Computed values

decomposition of surface-bound MoO2I2 to surface-bound MoOI2 and O on Mo(110) with 10.7 coadsorbed NH per nm², supercell area of 1.12 nm²
functional: r²SCAN+rVV10//rev-vdW-DF2
remark: the same calculation in rev-vdW-DF2 missed its lab check on clean surfaces' barriers; the layer rearranges into a higher form than its reference, and a lower one may exist; the saddle has no imaginary mode on a rigid slab
intrinsic activation energy of the surface step, from the adsorbed reactant: 0.35 eV

a single Mn adatom on Ta(100)
functional: transition-state theory on PBEsol with r²SCAN+rVV10's prefactor
remark: the same calculation in r2SCAN+rVV10 missed its lab check on barriers; functionals disagree on its spin
k_hop per path along the easiest direction (T = 25 °C): 3.5e-09 s⁻¹
k_hop per path along the easiest direction (T = 100 °C): 5.6e-05 s⁻¹
k_hop per path along the easiest direction (T = 250 °C): 3.5 s⁻¹
k_hop per path along the easiest direction (T = 400 °C): 1600 s⁻¹

SiH2Cl2 on the fluorinated (111) surface of bixbyite In2O3 carrying 10.1 F atoms per nm², molecular adsorption, coverage 0.56 nm⁻²
functional: HSE06-D3//r²SCAN+rVV10
remark: not checked against measurements; one of several forms of this termination; at best metastable, as a reacted form is lower in r2SCAN+rVV10
adsorption energy, defined as E(adsorbate/surface) − E(surface) − E(free adsorbate): -0.77 eV

clean copper (111) surface, reaction WCl4* → WCl3* + Cl* (further dissociation; following WCl5 → WCl4* + Cl*; the grafted W is bonded to seven Cu of the surface), 0.88 nm² supercell
functional: transition-state theory on rev-vdW-DF2//r²SCAN+rVV10
remark: not checked against measurements
log10(k/s⁻¹) at 100 °C: 9.3
log10(k/s⁻¹) at 200 °C: 10.1
log10(k/s⁻¹) at 300 °C: 10.7
log10(k/s⁻¹) at 400 °C: 11.1

amorphous SiO_x network with stoichiometry x = 1.75 (represented by Si40O70), reaction Si-O + HCl → Si-Cl + H-O of one molecule with one Si-O bond, one typical 1.62 Å bond, attacked Si coordination: 3 O + 1 Si, leaving O coordination: 2 Si, angle at leaving O: 156°
functional: rev-vdW-DF2 on r²SCAN+rVV10 geometries
remark: barely checked against measurements; the glass is a bond-switching model; probably about 0.2 eV too low, to judge by coupled cluster on molecules
E_TS (vs. free gas + empty glass): 2.10 eV
barrier height from the molecule's lowest-energy configuration adjacent to the bond: 1.07 eV

a Si dangling bond (backed by one Ge, one O and one Si) with added H near the interface of SiO2 on Si0.5Ge0.5(001) strained to Si, 0.7 Å into the Si0.5Ge0.5 from interface 2
functional: HSE06 hybrid DFT
remark: one site in one model; shallow levels aren't counted; a lower structure may be missing
charge state stable throughout the band gap of Si0.5Ge0.5: 0.00 e

substitutional germanium (Ge_Hf) near the interface in an amorphous HfO2-on-SiO2 stack, both layers amorphous, 0.1 Å into the amorphous HfO2 from interface 2, at a site bonded to 7 O, Fermi level at the VBM of amorphous HfO2, against Ge and hcp Hf
functional: r2SCAN meta-GGA
remark: one site in one model; includes a wider rearrangement of the stack; not checked against measurements
ΔH_f (q = +2): 6.53 eV

short-circuited stack of SrO-terminated SrRuO3(001) bottom electrode, tetragonal P4mm PbTiO3 (001) film and Ag(001) top electrode, 17 cation planes thick, ending in TiO2, cubic perovskite SrRuO3 and fcc Ag strained to fit the film, abrupt single-domain model, polarized away from the top interface, at the interface that the polarization points toward
functional: r²SCAN+rVV10
remark: not checked against measurements; the top electrode is strained by up to 5.0%
Ti(film)–Sr(electrode) contacts per unit interface area: 26.6 per nm²
minimum d(Ti–Sr) across the interface (film Ti, electrode Sr): 3.44 Å
mean contact distance between the film's titanium and the electrode's strontium atoms: 3.44 Å
Pb(film)–Sr(electrode) contacts per unit interface area: 6.6 per nm²
minimum d(Pb–Sr) across the interface (film Pb, electrode Sr): 3.99 Å
mean contact distance between the film's lead and the electrode's strontium atoms: 3.99 Å

F-terminated m-HfO2(-111) (18.3 F nm⁻²), C atom (bonded to 3 H and C; C-C 1.51 Å; one of 3 alike) of intact adsorbed Si(OEt)4, surface coverage 0.76 nm⁻²
functional: HSE06 ΔSCF on r²SCAN+rVV10 geometries
remark: not checked against measurements; the surface is metastable, as it has a lower form; a bond of the surface opens
C 1s CLS referenced to C bonded to 3 H and C in the free Si(OEt)4 molecule: 1.55 eV

nitrogen-on-oxygen substitutional defect in amorphous indium-gallium-zinc oxide (In:Ga:Zn molar ratio of 1:2:1), O site, originally CN = 3 with r(O–Ga) = 1.82, 1.87 Å and r(O–In) = 2.08 Å
functional: HSE06 hybrid DFT
remark: a learned potential made the glass; not checked against measurements, and a related check on crystals missed; a single hole may be bound too weakly; one site in one model; includes a lasting rearrangement of the glass
effective U parameter (correlation energy): 0.66 eV

amorphous oxide with a metal composition of In:Ga:Zn = 2:1:3, Ga atom (bonded to 4 O; 3.73 Å from the defect) at an O vacancy (charge 0; the missing O was bonded to 2 In and 2 Zn; nearest metals In at 1.6 Å, Zn at 1.8 Å, In at 2.3 Å, Zn at 2.5 Å and Zn at 3.4 Å)
functional: LAK on r²SCAN geometries
remark: such values missed their lab check; a learned potential made the glass
⁷¹Ga QCC (C_Q): -8.7 MHz

a-SrTiO3, reaction Sr-O + NH3 → Sr-NH2 + H-O of one molecule with one Sr-O bond, single 2.54 Å bond chosen for low E_TS, 6 O around the attacked Sr, 1 Ti and 3 Sr around the leaving O, whose other bonds make 98°, 109° and 133° with this one
functional: rev-vdW-DF2 on r²SCAN+rVV10 geometries
remark: barely checked against measurements; a learned potential made the glass; other bonds change too; probably about 0.2 eV too low, to judge by coupled cluster on molecules; the search is unsure in glasses with a metal; the attacked bond doesn't fully break
E_TS (vs. free gas + empty glass): 0.35 eV
barrier height from the molecule's lowest-energy configuration adjacent to the bond: 0.54 eV

the gas-phase protolysis SiH(CH3)2(OCH3) + CH3OH → SiH(CH3)(OCH3)2 + CH4
functional: ωB97M-V//ωB97X-D3(BJ)
ΔH of reaction at 298 K: -115.8 kJ mol⁻¹
Gibbs free energy of the products relative to the reactants at 100 °C and 1 bar: -105.8 kJ mol⁻¹
Gibbs free energy of the products relative to the reactants at 200 °C and 1 bar: -102.4 kJ mol⁻¹
Gibbs free energy of the products relative to the reactants at 300 °C and 1 bar: -98.9 kJ mol⁻¹
Gibbs free energy of the products relative to the reactants at 400 °C and 1 bar: -95.2 kJ mol⁻¹

α-quartz SiO2 [P3221], B on Si's site next to interstitial Li, charge -1, spin 1/2, about C1 symmetry, nucleus: B with 4 O at 1.43 to 1.50 Å and 1 Li at 2.42 Å, part of the defect, 4.84 Å from the atom with the most spin
functional: PBEsol on HSE06 geometries
remark: this charge is never the stable one
isotropic ¹¹B hyperfine coupling constant: 1.17 MHz
A_dip(¹¹B) (A∥ = A_iso + 2A_dip): 0.35 MHz
boron-11 quadrupole coupling constant (QCC): -0.63 MHz
N↑ − N↓ in the atom's Voronoi cell: 0.000 electrons

clean (111) surface of Cu2O, C atom (bonded to 3 F and C; one of 2 alike) of intact adsorbed hexafluoroacetylacetone (enol), surface coverage 0.81 nm⁻²
functional: r²SCAN on r²SCAN+rVV10 geometries
remark: another termination may be more stable; the surface is metastable, as it has a lower form; includes a rearrangement of the slab; at best metastable, as a reacted form is lower
C Bader charge (ground state): 1.85 e
initial-state C 1s CLS range over like atoms (max − min): 0.23 eV

reaction Ti(C6H6)2(g) + 6 Al(CH3)2Cl(g) + 9/2 H2(g) → Al3Ti(s) + 3 Al(CH3)Cl2(g) + 2 C6H6(g) + 9 CH4(g)
functional: rev-vdW-DF2
remark: this method missed its lab check, putting depositions too far uphill
reaction energy from total electronic energies: -6.96 eV
reaction free energy ΔG(T = 200 °C, p_i = 1 bar for each gas): -6.68 eV
reaction free energy ΔG(T = 300 °C, p_i = 1 bar for each gas): -6.78 eV
reaction free energy ΔG(T = 400 °C, p_i = 1 bar for each gas): -6.85 eV

H3PO4 attack on a Si(OSiH3)F2-OSiH3 cluster representing SiO2 with Si–O bond rupture in aqueous medium, 2 added explicit waters, c(etchant) = 1 mol/L, associative path instead of the lowest path located
functional: ωB97M-V/C-PCM//B3LYP-D4
remark: this method missed its lab check
Gibbs free energy of activation ΔG‡ at 25 °C for the greatest climb from the reactants or any previously reached minimum: 76.0 kJ mol⁻¹

H at a subsurface interstitial site of Pt(111), 2.1 H/nm², most stable site at a depth of 2.15–4.3 Å
functional: RPBE on rescaled rev-vdW-DF2 geometries
reaction energy ΔE for 1/2 H2(g) → absorbed H (ΔE < 0 exothermic): 0.69 eV

diffusion of subsurface O toward the Rh(111) surface, most weakly bound atom of a 14.2 atoms/nm² O adlayer (8 per cell), the rest remaining adsorbed, from its most stable site at a depth of 2.15–4.3 Å to its most stable subsurface site within 2.15 Å of the surface
functional: r²SCAN+rVV10 + harmonic transition-state theory on rescaled rev-vdW-DF2 geometries and vibrations
remark: not checked against measurements; the slab may have a lower magnetic state
log₁₀ rate constant (s⁻¹) at 200 °C: -1.2
log₁₀ rate constant (s⁻¹) at 300 °C: 1.3
log₁₀ rate constant (s⁻¹) at 400 °C: 3.1

amorphous oxide with a metal composition of In:Ga:Zn = 1:1:2, Zn atom (with a share of the trapped electrons; neighbours O at 1.94, 2.05 and 2.23 Å; nearest metal In at 2.68 Å; 1.95 Å from the defect) at an O vacancy with one H 4.8 Å away (charge -1; as H on metal; the missing O was bonded to 1 In and 2 Zn; the metals nearest to the vacant site are In at 1.4 Å, Zn at 2.0 Å, Zn at 2.5 Å, Zn at 3.1 Å and Zn at 3.3 Å)
functional: LAK on r²SCAN geometries
remark: such values missed their lab check; a learned potential made the glass; metals trap two of the electrons, and in HSE06 such forms are almost never as stable as charge +1
QCC C_Q for Zn-67: 27.5 MHz
quadrupolar asymmetry: 0.73

Sn at the Σ5 (210)[001] symmetric tilt grain boundary in bcc W, substituting for W, 1.11 solute atoms per nm²
functional: LAK + Landauer transport
remark: the same calculation in r2SCAN missed its lab check on pure metals' clean boundaries; may not be converged
impurity-induced excess boundary resistance (resistance × area): 0.090 fΩ m²
area-specific resistance: 1.68 fΩ m²
1 − T̄ (T̄ = mean electron transmission probability): 55.6 %
Landauer conductance per unit cross-sectional area: 0.3312 ×10¹⁵ S/m²

RhAl [Pm-3m, cubic], Os dopant on a Rh site
functional: r2SCAN meta-GGA
remark: not checked against measurements
heat of solution of osmium (references: bulk Os and bulk Rh): 0.98 eV

wurtzite AlN, Ca–H complex (Ca(Al)–H(i)), charge +1, spin 1/2, about C1 symmetry, nucleus: Ca with 5 N at 2.17 to 2.86 Å, part of the defect, 2.24 Å from the atom with the most spin
functional: HSE06 hybrid DFT
remark: the isotropic part lacks core polarization
smallest-magnitude principal value of the ⁴³Ca hyperfine tensor: -16.9 MHz
⁴³Ca hyperfine tensor eigenvalue of intermediate absolute value: -17.0 MHz
largest principal ⁴³Ca hyperfine interaction constant by absolute value: -37.5 MHz

the third transition state in the aqueous cleavage of the Si-O bond of SiF3-OSi(OSiH3)3 (a cluster model of SiO2) by water (helped by H3PO4), 3 further explicit waters, etchant at 1 mol/L, associative path; at this point: 2 H transfers
functional: B3LYP-D4/C-PCM
Si–O distance to the leaving group: 1.828 Å
abs(ν_imag): 510 cm-1